Computed values

Task: estimate the hybrid DFT (HSE06) result for TiNb2Ru4Al (space group R-3m).
Answer: D(E) averaged from about 0.4 eV below to about 0.4 eV above E_F 0.281 states/eV per atom

Task: estimate the hybrid DFT (HSE06) result for Mn_Ni in Sc₃Ni₂Ga (space group P4/mmm, No. 123) (1 in every 8 substituted).
Answer: D(E) averaged from about 0.4 eV below to about 0.4 eV above E_F 0.445 states/eV per atom

Q: What does DFT-PBEsol give for Li_Zn in W₂Rh₉Zn (space group P4/mmm, No. 123) (1 in every 4 substituted)?
A: The D(E) averaged from about 0.4 eV below to about 0.4 eV above E_F is 0.770 states/eV per atom.

Q: What does HSE06+D3(BJ) give for Mo₃VS₆Se₂ (space group Pm, No. 6)?
A: The D(E) averaged from about 0.4 eV below to about 0.4 eV above E_F is 0.210 states/eV per atom.

Task: estimate the hybrid DFT (HSE06) result for Ta_Mo⁰ in Ta₂W₃MoN₆ (space group P3m1, No. 156) (48-atom simulation cell).
Answer: D(E) averaged from about 0.4 eV below to about 0.4 eV above E_F 0.429 states/eV per atom

Q: What does optB86b-vdW give for Ta_Ti in TiNb₂ (space group I4/mmm, No. 139) (1 in every 9 substituted)?
A: The D(E) averaged from about 0.4 eV below to about 0.4 eV above E_F is 1.588 states/eV per atom.

Task: estimate the optB86b-vdW result for Hf₃TaSiGe (space group Aem2, No. 39).
Answer: D(E) averaged from about 0.4 eV below to about 0.4 eV above E_F 0.419 states/eV per atom

Task: estimate the MS-PBEl result for V_Rh⁰ in BaIrRhSi₂ (space group I4̄m2, No. 119) (25-atom simulation cell).
Answer: D(E) averaged from about 0.4 eV below to about 0.4 eV above E_F 0.295 states/eV per atom

Task: estimate the DFT-PBEsol result for Sb substituting for Au in L10 AuCu (space group P4/mmm) (1 in 16).
Answer: D(E) averaged from about 0.4 eV below to about 0.4 eV above E_F 0.297 states/eV per atom

Q: What does DFT-PBEsol give for ZnRu₇Si₈ (space group I4/mmm, No. 139) (pair in the close arrangement)?
A: The D(E) averaged from about 0.4 eV below to about 0.4 eV above E_F is 0.272 states/eV per atom.

Task: estimate the DFT (r2SCAN) result for Mn3CuIn4 (space group I4/mmm) (remark: not the ground state).
Answer: D(E) averaged from about 0.4 eV below to about 0.4 eV above E_F 0.498 states/eV per atom, DOS spin polarization near E_F -33.94 % and maximum local spin moment 3.980 μB

Q: What does hybrid DFT (HSE06) give for V_Zr⁰ in ZrTa₃Al₂C₂ (space group P3m1, No. 156) (32-atom simulation cell)?
A: The D(E) averaged from about 0.4 eV below to about 0.4 eV above E_F is 0.247 states/eV per atom.

Task: estimate the DFT-PBEsol result for C14 CeOs2 (space group P63/mmc).
Answer: D(E) averaged from about 0.4 eV below to about 0.4 eV above E_F 1.660 states/eV per atom

Q: What does DFT-PBEsol give for Co8Al3Si5 (space group P1)?
A: The D(E) averaged from about 0.4 eV below to about 0.4 eV above E_F is 0.633 states/eV per atom, the DOS spin polarization near E_F is -25.12 %, the maximum local spin moment is 0.387 μB and the formation energy referenced to the P213 phases of CoSi and CoAl is -29.59 meV atom⁻¹.

Q: What does PBEsol+SOC give for RuIr₃Co₂ (space group P1̄, No. 2) (remark: not the ground state)?
A: The D(E) averaged from about 0.4 eV below to about 0.4 eV above E_F is 1.252 states/eV per atom, the maximum local spin moment is 1.062 μB and the magnitude of the largest atomic orbital magnetic moment is 0.045 μB.

Q: What does r2SCAN+SOC give for Cd_Bi in rhombohedral elemental bismuth (space group R3̄m, No. 166) (1 in every 32 substituted)?
A: The D(E) averaged from about 0.4 eV below to about 0.4 eV above E_F is 0.289 states/eV per atom.